Simulation summary

Within r²SCAN, a substitutional gold impurity at the platinum site (Au_Pt) (site 3 of 4) in Nb2Pt9Al (space group P4/mmm) (on 1 of 18 sublattice sites) is found to have a density of states within about 0.4 eV of the Fermi energy of 0.743 states/eV per atom.
Within PBEsol, a substitutional lutetium impurity at the barium site (Lu_Ba) (8-fold site) in Ba3SiO5 (space group I4/mcm) (on 1 of 12 sublattice sites) is found to have a substitutional energy of 1.34 eV.
Ta2Nb2CrN5 (space group I4mm) was studied in r²SCAN (remark: not the ground state), where its lattice parameter a equals 3.056 Å, its c-axis lattice parameter equals 22.31 Å, its crystallographic density Dx equals 10.68 g/cm3, its nearest-neighbor distance averaged over all atoms equals 2.134 Å and its minimum distance between any two atoms equals 2.028 Å.
Within PBEsol, a substitutional aluminum impurity at the tin site (Al_Sn) in Ag2FeSnS4 (space group Fmm2) (on 1 of 4 sublattice sites) (remark: doubtful) is found to have a total spin moment per cell of 0.088 Bohr magnetons and a largest single-site spin moment (m_max) of 3.156 Bohr magnetons.
Y3Ag3Al7Ge (space group P1) (far pair) was studied in HSE06 (remark: doubtful: it includes the strain energy of another functional's geometry), where its defect–defect interaction energy (negative if attractive) equals 0.035 eV.
The neutral rhodium vacancy (V_Rh) in TiRhCu4 (space group F-43m) (24-atom supercell, referenced to the pure elements) was studied in LDA (remark: doubtful: it includes the strain energy of another functional's geometry), where its E_f equals 2.61 eV.
Within r²SCAN+rVV10, a (11-20)-oriented KBrF6 surface (space group R-3m) (7.7 Å slab) is found to have an electron affinity of 4.47 eV.
Within LDA, Rb2CaZn2Se3S (space group Cm) is found to have an average volume per atom of 25.4 A^3/atom.
Within PBEsol, the (010) surface of MgCd2STe2 (space group Cm) (8.8 Å film) is found to have an electron affinity of 3.82 eV.
Within BLYP, Ga5P3As2 (space group Imm2) is found to have an electron band mass of 0.07 m0.
Within LDA, a (0001)-oriented Mg2In7 surface (space group P-31m) (21.9 Å slab) (remark: doubtful: the k-mesh, or the interpolation on it, may be too coarse) is found to have a vacuum work function of 4.23 eV.
Within rev-vdW-DF2+U, a substitutional chromium impurity at the iron site (Cr_Fe) (site 1 of 2) in Cs6Fe2O5 (space group Cm) (on 1 of 4 sublattice sites) is found to have a total spin moment per cell of 2 Bohr magnetons and a largest single-site spin moment (m_max) of 3.582 Bohr magnetons.
A substitutional indium impurity at the aluminum site (In_Al) in AuAl (space group Cmcm) (on 1 of 12 sublattice sites) was studied in PBEsol, where its substitutional energy equals 0.58 eV.
Within HSE06, the neutral selenium vacancy (V_Se) (next to 3 Hf) in a sheet of Hf2TaSe6 (27 atoms/cell) (remark: doubtful) is found to have a density of states within about 0.4 eV of the Fermi energy of 0.246 states/eV per atom.
Mg3ZnCd6S2Te8 (space group P1) was studied in PET-MAD-S 1.6 (machine-learned potential), where its average volume per atom equals 31.7 A^3/atom.
a (111)-oriented Ra2Si surface (space group Fm-3m) (9.3 Å slab) was studied in HSE06, where its electron affinity equals 2.04 eV.
Within HLE16, the neutral nickel vacancy (V_Ni) (site 3 of 3) in PtNi3O6 (space group R3) (40 atoms/cell) (remark: doubtful) is found to have a total spin moment per cell of 0.003 Bohr magnetons and a largest single-site spin moment (m_max) of 1.426 Bohr magnetons.
A substitutional copper impurity at the nickel site (Cu_Ni) (site 1 of 2) in Ni4ZnO8 (space group R-3m) (on 1 of 8 sublattice sites) was studied in r²SCAN (remark: not the ground state; doubtful), where its density of states within about 0.4 eV of the Fermi energy equals 0.392 states/eV per atom, its spin polarization around the Fermi energy equals 33.13 %, its total spin moment per cell equals 0.903 Bohr magnetons and its largest single-site spin moment (m_max) equals 1.648 Bohr magnetons.
Al8P5Sb3 (space group Amm2) was studied in M08-SO, where its calculated largest Eg near the Fermi energy equals 3.015 eV and its calculated HOMO-LUMO energy gap ΔEHL equals 3.015 eV.
Within r²SCAN+D3(BJ), an isolated sheet of InSe2 (space group C2/m) (3-layer) is found to have an energy of cleavage of 0.31 J/m2.
La4CoNi3O10 (space group P-1) was studied in HSE06, where its calculated band gap equals 2.81 eV.
A substitutional lead impurity at the zinc site (Pb_Zn) in ZnSnSb2 (space group I-42d) (on 1 of 10 sublattice sites) was studied in r²SCAN (remark: doubtful), where its total spin moment per cell equals 0.500 Bohr magnetons and its largest single-site spin moment (m_max) equals 0.047 Bohr magnetons.
CoPd2Ni5 (space group R3m) was studied in PBEsol, where its E_form equals 0.08 eV/atom.
Within PET-OMat-S (machine-learned potential), a substitutional dysprosium impurity at the yttrium site (Dy_Y) in YB6 (space group Pm-3m) (on 1 of 8 sublattice sites) is found to have a substitutional energy of 0.05 eV.